Calculated properties

HSE06 gives InGa3As3Sb in Pm a computed gap between the highest occupied and lowest unoccupied levels of 0.173 eV. SCAN predicts that a substitutional Ga impurity at the Sb site (GaSb) in Sr2Sb in I4/mmm, #139 (1 of 10 replaced) has a computed gap between the highest occupied and lowest unoccupied levels of 0.200 eV.